- Ho3S7Sc2 (Cm): DFT-r2SCAN density 5.34 g/cm³, energy above competing phases 4 meV/atom, states at Fermi level 0.12 per eV per atom
- Rh8Ir (I4/mmm): isotropic Eliashberg theory in r²SCAN superconducting temperature by isotropic Eliashberg theory in r2SCAN 0.5 K
- CaTe4Tm2 (P2/m): DFT-r2SCAN shear modulus 24 GPa, Young's modulus 60 GPa
- Ga3Ge2O14Sr3Ta (P321), (10-10) facet: DFT-r2SCAN surface energy 0.99 J/m2
- Hf4N3 (R3m): DFT-r2SCAN ratio of the second-greatest to the greatest of the three principal plasma energies 1, share of sunlight that a flat surface absorbs 44 %, transmittance of daylight through a film 200 nm thick 0.00 %, plasmonic quality −ε1/ε2 at 555 nm 0.19, reflectance at 555 nm 52 %, contrast of the reflectance between polarisations at 555 nm 8 points
- LuN2W (Pnma), (1 0 1) facet: r²SCAN+rVV10 surface energy 2.60 J/m2
- Hg6Pr (P4/mmm): DFT-r2SCAN (remark: 4f moments left out) net magnetic moment 0.00 μB/atom
- CrFeO6Te (P4_2nm), temperature: 300, mass of: Te, mass: 54.0: Boltzmann equation in r²SCAN+U, with Te's mass set to 54 (remark: without scattering by spins) mean lattice thermal conductivity at 300 K by the Boltzmann equation in r2SCAN+U, with one element's mass changed 26.86 W/(m K), lattice thermal conductivity in its best direction at 300 K by the Boltzmann equation in r2SCAN+U, with one element's mass changed 30.62 W/(m K), lattice thermal conductivity in its worst direction at 300 K by the Boltzmann equation in r2SCAN+U, with one element's mass changed 24.98 W/(m K), ratio of the best direction's lattice thermal conductivity to the worst's at 300 K by the Boltzmann equation in r2SCAN+U, with one element's mass changed 1.23, mean lattice thermal conductivity with one isotope of each element at 300 K by the Boltzmann equation in r2SCAN+U, with one element's mass changed 27.15 W/(m K), lattice thermal conductivity along a at 300 K by the Boltzmann equation in r2SCAN+U, with one element's mass changed 24.98 W/(m K)
- Al5P3Se3 (Cm), temperature: 300, grain: 20: DFT-r2SCAN lattice thermal conductivity in its best direction at 300 K by the Boltzmann equation in r2SCAN 18.94 W/(m K), mean lattice thermal conductivity with one isotope of each element at 300 K by the Boltzmann equation in r2SCAN 18.16 W/(m K), share of the heat-carrying phonons' scattering that is by four-phonon collisions at 300 K by the Boltzmann equation in r2SCAN 5.1 %, free path beyond which half of the heat is carried at 300 K by the Boltzmann equation in r2SCAN 229.5 nm, lattice thermal conductivity along a at 300 K by the Boltzmann equation in r2SCAN 18.78 W/(m K), lattice thermal conductivity along b at 300 K by the Boltzmann equation in r2SCAN 15.73 W/(m K)
- X2-scandium monosilicate (C2/c), temperature: 300: Boltzmann equation in the hybrid HSE06 mean lattice thermal conductivity at 300 K by the Boltzmann equation in HSE06 3.09 W/(m K), lattice thermal conductivity in its worst direction at 300 K by the Boltzmann equation in HSE06 2.85 W/(m K), ratio of the best direction's lattice thermal conductivity to the worst's at 300 K by the Boltzmann equation in HSE06 1.23, mean width of the phonons, as a share of their frequency, at 300 K by the Boltzmann equation in HSE06 3.14 %, share of the lattice thermal conductivity that is tunnelling between modes at 300 K by the Boltzmann equation in HSE06 28.59 %; vs expt.: thermal conductivity = 7.5 W/(m K) (monoclinic C2/c, single crystal, 303 K, undoped)
- CdSSeZn (I2_12_12_1): DFT-r2SCAN formation energy -0.84 eV/atom
- CuGePS (Pca21): r²SCANh static dielectric constant 11.5